GGA-PBEsol predicts that a neutral zirconium-site vacancy (VZr) in InZrY2O (space group P4/mmm) (30-atom supercell, referenced to the pure elements) has a formation enthalpy of 0.67 eV.
HSE gives a neutral hafnium antisite on the tungsten site (HfW) (site 1 of 2) in TiW2HfO8 (space group Imm2) (36-atom supercell, referenced to the pure elements) (remark: doubtful: it includes the strain energy of another functional's geometry) a formation enthalpy of -5.86 eV.
GGA-PBEsol gives a neutral Y vacancy (site 1 of 2) in SrY2Te4 (space group P2/m) (28-atom cell, from the pure elements) a formation enthalpy of 5.93 eV.
GAM gives a neutral Cr vacancy (site 1 of 3) in Ta3VCr7Al (space group P3m1) (36-atom cell, from the pure elements) (remark: doubtful: it includes the strain energy of another functional's geometry) a formation enthalpy of 3.82 eV.
HSE gives the neutral hydrogen interstitial (H_i) in SnScBa2O6 (space group Fm-3m) (30-atom supercell, referenced to the pure elements) (remark: doubtful: it includes the strain energy of another functional's geometry) a formation enthalpy of -2.62 eV.
BEEF-vdW gives a neutral aluminum-site vacancy (VAl) (site 1 of 7) in Al7P3As4 (space group R3m) (56-atom supercell, referenced to the pure elements) (remark: doubtful: it includes the strain energy of another functional's geometry) a formation enthalpy of 3.75 eV.
r²SCAN gives a neutral molybdenum-site vacancy (VMo) (site 3 of 5) in Mo7TaN8 (space group Cm) (32-atom supercell, referenced to the pure elements) (remark: doubtful: it includes the strain energy of another functional's geometry) a formation enthalpy of 0.93 eV.
DFT-LDA predicts that a neutral arsenic antisite on the phosphorus site (AsP) (site 2 of 2) in In7P2As4Sb (space group P1) (42-atom supercell, referenced to the pure elements) has a formation enthalpy of -0.06 eV.
SCAN+rVV10 gives a neutral native tellurium interstitial (Te_i) in Mo3WS7Te (space group Pm) (24-atom supercell, referenced to the pure elements) (remark: doubtful: it includes the strain energy of another functional's geometry) a formation enthalpy of 3.00 eV.
r²SCAN predicts that the neutral helium interstitial (He_i) in Al5RhY (space group P4/mmm) (56-atom supercell, referenced to the pure elements) has a formation enthalpy of 1.36 eV.
r²SCAN predicts that a neutral tellurium antisite on the mercury site (TeHg) (site 3 of 5) in Hg5CdSe2Te4 (space group Cm) (36-atom supercell, referenced to the pure elements) (remark: doubtful: it includes the strain energy of another functional's geometry) has a formation enthalpy of 1.70 eV.
HSE predicts that a neutral arsenic-site vacancy (VAs) (site 3 of 3) in Ga4InAs5 (space group I-4m2) (30-atom supercell, referenced to the pure elements) (remark: doubtful: it includes the strain energy of another functional's geometry) has a formation enthalpy of 3.85 eV.
GGA-PBEsol gives a neutral selenium-site vacancy (VSe) (site 2 of 2) in Ge7S2Se2Te3 (space group Cm) (56-atom supercell, referenced to the pure elements) a formation enthalpy of 2.57 eV.
GGA-PBEsol gives a neutral H interstitial in Ba2CuTeO6 (space group I4/mmm) (30-atom cell, from the pure elements) a formation enthalpy of -0.74 eV.
r²SCAN predicts that a neutral Ga vacancy (8-fold site) in Ru3PtGa4 (space group R-3m) (32-atom cell, from the pure elements) (remark: doubtful) has a formation enthalpy of 2.46 eV.
LAK predicts that a neutral aluminum antisite on the cobalt site (AlCo) in Al2CoTa (space group P4/mmm) (32-atom supercell, referenced to the pure elements) (remark: doubtful: it includes the strain energy of another functional's geometry) has a formation enthalpy of 1.15 eV.
HSE gives the neutral copper interstitial (Cu_i) in Si4C (space group Imm2) (in the carbon-rich limit, using a cell of 30 atoms) (remark: doubtful: it includes the strain energy of another functional's geometry) a formation enthalpy of 1.80 eV.
PET-OMat-S (machine-learned potential) predicts that a neutral selenium-site vacancy (VSe) (next to 6 Sn) in Sn3InSe4 (space group P4/mmm) (32-atom supercell, referenced to the pure elements) has a formation enthalpy of 1.90 eV.
TM gives a neutral tellurium-site vacancy (VTe) (site 6 of 6) in InBiSb2Te6 (space group P1) (30-atom supercell, referenced to the pure elements) (remark: doubtful: it includes the strain energy of another functional's geometry) a formation enthalpy of 1.78 eV.
optB86b-vdW predicts that a neutral native bismuth interstitial (Bi_i) in Bi2PtSc6 (space group P31m) (27-atom supercell, referenced to the pure elements) (remark: doubtful: it includes the strain energy of another functional's geometry) has a formation enthalpy of 0.99 eV.
GGA-PBEsol gives a neutral Te-on-Se antisite in Ag2CdSiSeTe3 (space group Cm) (32-atom cell, from the pure elements) a formation enthalpy of 0.41 eV.
HSE predicts that a neutral tungsten-site vacancy (VW) (site 2 of 3) in MoW7 (space group R-3m) (in the molybdenum-rich limit, using a cell of 32 atoms) (remark: doubtful: it includes the strain energy of another functional's geometry) has a formation enthalpy of 4.14 eV.
optPBE-vdW gives a neutral gold antisite on the ruthenium site (AuRu) in Zn2AuRu (space group P4/mmm) (32-atom supercell, referenced to the pure elements) (remark: doubtful: it includes the strain energy of another functional's geometry) a formation enthalpy of 0.04 eV.
MS1 predicts that a neutral indium-site vacancy (VIn) (site 4 of 4) in GaIn4As5 (space group Cm) (30-atom supercell, referenced to the pure elements) (remark: doubtful: it includes the strain energy of another functional's geometry) has a formation enthalpy of 3.37 eV.